DFT results

Crystal, Space group, Method, Result
Gd₂Ge₂O₇, P1, DFT (r2SCAN), mean Bader atomic volume of gadolinium 14.4 Å^3; mean Bader atomic volume of germanium 7.8 Å^3; mean Bader atomic volume of oxygen 14.2 Å^3
KLiThSe₃, Cmcm, hybrid DFT (HSE06), calculated energy band gap 3.12 eV
Fe₂Pd₃, I4/mmm, DFT (r2SCAN), calculated energy band gap 0.00 eV
K₃InCl₄, Cmmm, r2SCAN+rVV10, volume per atom 30.7 Å³/atom